| Compound | Space group | Method | Remark | ΔE<sub>mix</sub> vs. P63/mmc Zn and P63/mmc Cd [meV atom⁻¹] |
|---|---|---|---|---|
| ordered Zn<sub>0.75</sub>Cd<sub>0.25</sub> | Imm2 | GGA-PBEsol | doubtful: the cell and its end members may not have kept one structure | 76.12 |